{"compound": "hexagonal BiVSe₄", "space_group": "P6̄m2, hexagonal", "method": "PBE+D3(BJ)", "magnetic moment [μB per atom]": 0.17}
{"compound": "Ta3CrSe8", "system": "sheet", "method": "PBEsol", "remark": "doubtful", "magnetic moment [μB per atom]": 0.13}
{"compound": "orthorhombic FeCo₃", "space_group": "Pmmm, orthorhombic", "method": "PBE", "magnetic moment [μB per atom]": 1.81}
{"compound": "cubic MoNiSi", "space_group": "F4̄3m, cubic", "method": "PBEsol", "magnetic moment [μB per atom]": 0.38}